{"compound": "ordered MoSSe0.5Te0.5", "space_group": "#8", "system": "-2% (100) biaxial strain", "method": "rVV10", "volume [Å³ per atom]": 20.4}